Simulation summary

compound, system, method, remark, result
amorphous SiO2 with 4.1 OH per nm², "reaction O-[C4H12NSi]* + Ta(NMe2)5 → O-Ta(NMe2)4* + [C4H12NSi]NMe2 (Ta(NMe2)5 = pentakis(dimethylamido)tantalum) at a full inhibitor layer of bis(dimethylamino)dimethylsilane (bound by SiMe2(NMe2)2 + H* → SiC4H12N* + C2H7N; 2.1 per nm²), 1.45 nm² cell, gas at 10 Pa", transition-state theory on ωB97M-V//r2SCAN+rVV10, not checked against measurements; a higher saddle may lie on the way; an unconfirmed saddle; one patch of a glass that a learned potential made; the slab has a lower form; with estimated vibrations, log10 of the rate constant of the reaction from the adsorbed state in s⁻¹ (250 °C) -21.5
bare Ru(0001), "reaction [C5H14NSi]* + SiH(NMe2)3 → NMe2* + [C5H14NSi]SiH(NMe2)2* (SiH(NMe2)3 = tris(dimethylamino)silane) at a full inhibitor layer of (dimethylamino)trimethylsilane (bound by SiMe3(NMe2) → SiC5H14N* + ½ H2; 1.9 per nm²), 1.57 nm² cell, gas at 10 Pa", transition-state theory on rev-vdW-DF2//r2SCAN+rVV10, "not checked against measurements; from a constrained structure, not a true saddle; with estimated vibrations", log10 of the rate constant of the reaction from the adsorbed state in s⁻¹ (250 °C) -31.3
"Si(100)-(2×1) with two Cl per dimer, one on each dimer atom", "reaction SiH3Me → SiH2Me* + H* (opening one of the surface's Si-Si bonds; SiH3Me = methylsilane), 1.18 nm² surface unit cell, gas-phase pressure of 10 Pa", transition-state theory on rev-vdW-DF2//r2SCAN+rVV10, this method missed its lab check on sticking probabilities; a higher saddle may lie on the way; with estimated vibrations, log10 of the rate constant of the reaction from the adsorbed state in s⁻¹ (250 °C) -8.7
amorphous Al2O3 with 7.2 OH per nm², "reaction O-[C4H12NSi]* + MoOCl4 → O-MoCl4(O[C4H12NSi])* at a full inhibitor layer of bis(dimethylamino)dimethylsilane (bound by SiMe2(NMe2)2 + H* → SiC4H12N* + C2H7N; 1.8 per nm²), 1.11 nm² cell, gas at 10 Pa", transition-state theory on rev-vdW-DF2//r2SCAN+rVV10, "not checked against measurements; from a constrained structure, not a true saddle; one patch of a glass that a learned potential made; the slab has a lower form; with estimated vibrations", log10 of the rate constant of the reaction from the adsorbed state in s⁻¹ (400 °C) 1.6
"amorphous Si2N2O with 1.7 NH2, 3.4 OH and 3.4 NH per nm²", "reaction N-H* + Ge2H6 → N-GeH2(GeH3)* + H2, 1.18 nm² cell, gas at 10 Pa", transition-state theory on ωB97M-V//r2SCAN+rVV10, r2SCAN+rVV10 missed its lab check on sticking probabilities; its edge-sharing tetrahedra may be unusually reactive; one patch of a glass that a learned potential made; the slab has a lower form; with estimated vibrations, log10 of the rate constant of the reaction from the adsorbed state in s⁻¹ (250 °C) -7.4
bare W(110) slab, "reaction Zr(NMe2)4 → Zr(NMe2)3* + NMe2* (Zr(NMe2)4 = tetrakis(dimethylamido)zirconium) at a full inhibitor layer of butanethiol (bound by BuSH → C4H9* + S* + ½ H2; 2.7 per nm²), 1.48 nm² surface unit cell, gas-phase pressure of 10 Pa", transition-state theory on rev-vdW-DF2//r2SCAN+rVV10, "not checked against measurements; from a constrained structure, not a true saddle; the inhibitors move aside, over an unknown barrier; the top may be a constrained point on the way into the layer; with estimated vibrations", log10 of the rate constant of the reaction from the adsorbed state in s⁻¹ (250 °C) 0.0
amorphous Si3N4 with surface densities of 4.3 NH2 and 4.3 NH per nm², "reaction [C6H5O]* + MoO2Cl2 → Cl* + [C6H5O]MoO2Cl at a full inhibitor layer of phenol (bound by phenol → C6H5O* + H*; 1.7 per nm²), less one molecule per cell,, 1.16 nm² surface unit cell, gas-phase pressure of 10 Pa", transition-state theory on HSE06-D3(BJ)//r2SCAN+rVV10, not checked against measurements; its edge-sharing tetrahedra may be unusually reactive; one patch of a glass that a learned potential made; the slab has a lower form; with estimated vibrations, log10 of the rate constant of the reaction from the adsorbed state in s⁻¹ (400 °C) -3.4
a-HfO2 (6.7 OH/nm²), "reaction O-H* + Hf(MeCp)2Me(OMe) → O-Hf(MeCp)2(OMe)* + CH4 (Hf(MeCp)2Me(OMe) = methoxo(methyl)bis(methylcyclopentadienyl)hafnium) at a full inhibitor layer of bis(dimethylamino)dimethylsilane (bound by SiMe2(NMe2)2 + H* → SiC4H12N* + C2H7N; 1.7 per nm²), less one molecule per cell,, 1.19 nm² surface unit cell, gas-phase pressure of 10 Pa", transition-state theory on HSE06-D3(BJ)//r2SCAN+rVV10, not checked against measurements; a spectator ligand has slipped on or left its metal; one patch of a glass that a learned potential made; with estimated vibrations, log10 of the rate constant of the reaction from the adsorbed state in s⁻¹ (250 °C) -5.6
Cu2O(100) with 5.6 bridging OH per nm² (a model of copper's native oxide), "reaction O-H* + MoOF4 → O-MoF4(OH)*, 1.43 nm² cell, gas at 10 Pa", transition-state theory on optB88-vdW//r2SCAN+rVV10, r2SCAN+rVV10 missed its lab check on sticking probabilities; an electron probably moves on adsorption; with estimated vibrations, log10 of the rate constant of the reaction from the adsorbed state in s⁻¹ (250 °C) 2.0
bare Cu(111) slab, "reaction [C4H9S]* + HfCp(NMe2)3 → NMe2* + [C4H9S]Hf(C5H5)(NMe2)2* (HfCp(NMe2)3 = (cyclopentadienyl)tris(dimethylamido)hafnium) at a full inhibitor layer of diethyl sulfide (bound by Et2S → C4H9S* + ½ H2; 2.7 per nm²), 1.48 nm² surface unit cell, gas-phase pressure of 10 Pa", transition-state theory on optB88-vdW//r2SCAN+rVV10, not checked against measurements; an unconfirmed saddle; with estimated vibrations, log10 of the rate constant of the reaction from the adsorbed state in s⁻¹ (250 °C) -7.0
H-covered Si0.5Ge0.5(100)-(2×1) in which both atoms of every dimer carry one H each, "reaction Si-H* + Ru(tmm)(CO)3 → Si-Ru(CO)3(tmm·H)* (Ru(tmm)(CO)3 = tricarbonyl(trimethylenemethane)ruthenium), 1.22 nm² surface unit cell, gas-phase pressure of 10 Pa", transition-state theory on rev-vdW-DF2//r2SCAN+rVV10, "this method missed its lab check on sticking probabilities; from a constrained structure, not a true saddle; one random arrangement of the alloy; with estimated vibrations", log10 of the rate constant of the reaction from the adsorbed state in s⁻¹ (250 °C) -4.1
"TiN (100), bare", "reaction MoCl5 → MoCl4* + Cl* at a full inhibitor layer of acetic acid (bound by AcOH → C2H3O2* + ½ H2; 5.6 per nm²), 1.78 nm² surface unit cell, gas-phase pressure of 10 Pa", transition-state theory on optB88-vdW//r2SCAN+rVV10, "not checked against measurements; each molecule is taken to wait as the bound ion; from a constrained structure, not a true saddle; the adsorbed precursor is ionized, so this holds only at about one per cell; with estimated vibrations", log10 of the rate constant of the reaction from the adsorbed state in s⁻¹ (400 °C) -6.9
"hydroxylated (-111) surface of monoclinic ZrO2, with 4.5 bridging OH groups per nm²", "reaction O-[C4H12NSi]* + HfCl4 → O-HfCl3* + [C4H12NSi]Cl* at a full inhibitor layer of bis(dimethylamino)dimethylsilane (bound by SiMe2(NMe2)2 + H* → SiC4H12N* + C2H7N; 2.3 per nm²), less one molecule per cell,, 1.33 nm² surface unit cell, gas-phase pressure of 10 Pa", transition-state theory on optB88-vdW//r2SCAN+rVV10, not checked against measurements; with estimated vibrations, log10 of the rate constant of the reaction from the adsorbed state in s⁻¹ (250 °C) -11.1
bare Pt(111) slab, "reaction Ru(tmm)(CO)3 → C7H5O3Ru* + H* (by C-H scission; Ru(tmm)(CO)3 = tricarbonyl(trimethylenemethane)ruthenium) at a full inhibitor layer of (dimethylamino)trimethylsilane (bound by SiMe3(NMe2) → SiC5H14N* + ½ H2; 1.8 per nm²), 1.67 nm² surface unit cell, gas-phase pressure of 10 Pa", transition-state theory on optB88-vdW//r2SCAN+rVV10, "not checked against measurements; the inhibitors move aside, over an unknown barrier; with estimated vibrations", log10 of the rate constant of the reaction from the adsorbed state in s⁻¹ (250 °C) -4.2
a-Ta2O5 (4.7 OH/nm²), "reaction O-H* + MoO2(acac)2 → O-MoO(OH)(acac)2* (MoO2(acac)2 = bis(acetylacetonato)dioxomolybdenum), 1.27 nm² surface unit cell, gas-phase pressure of 10 Pa", transition-state theory on ωB97M-V//r2SCAN+rVV10, r2SCAN+rVV10 missed its lab check on sticking probabilities; one patch of a glass that a learned potential made; the slab has a lower form; with estimated vibrations, log10 of the rate constant of the reaction from the adsorbed state in s⁻¹ (250 °C) 1.5
bare Co(0001), "reaction aniline → C6H6N* + H* (by C-H scission), 0.84 nm² cell, gas at 10 Pa", transition-state theory on optB88-vdW//r2SCAN+rVV10, r2SCAN+rVV10 missed its lab check on sticking probabilities; with estimated vibrations, log10 of the rate constant of the reaction from the adsorbed state in s⁻¹ (250 °C) 5.1
bare Mo(110) slab, "reaction BuPO3H2 → C4H10O3P* + H* (by C-H scission; BuPO3H2 = butylphosphonic acid), 1.12 nm² surface unit cell, gas-phase pressure of 10 Pa", transition-state theory on rev-vdW-DF2//r2SCAN+rVV10, this method missed its lab check on sticking probabilities; with estimated vibrations, log10 of the rate constant of the reaction from the adsorbed state in s⁻¹ (250 °C) 6.9
a-MoO3 with 4.1 OH/nm² (Mo native oxide model), "reaction Mo(NMe2)4 → Mo(NMe2)3* + NMe2* (with one of the surface's O pulled off it and onto the Mo; Mo(NMe2)4 = tetrakis(dimethylamido)molybdenum), 1.46 nm² surface unit cell, gas-phase pressure of 10 Pa", transition-state theory on HSE06-D3(BJ)//r2SCAN+rVV10, "r2SCAN+rVV10 missed its lab check on sticking probabilities; from a constrained structure, not a true saddle; its electronic state is in doubt; one patch of a glass that a learned potential made; with estimated vibrations", log10 of the rate constant of the reaction from the adsorbed state in s⁻¹ (250 °C) -7.9